Simulation summary

| crystal | symmetry | system | functional | remark | result |
|---|---|---|---|---|---|
| DyRuNi | Imma, no. 74 | (100) in-plane biaxial strain of -2.4% | DFT-PBEsol | doubtful: the cells may be in different spin or electronic states, so their differences needn't come from the stated change | net magnetic moment μ 1.6 μB per atom |
| YRuIr | Imma, no. 74 | - | PET-OMat-S (machine-learned potential) | - | average volume per atom 18 Å³/atom |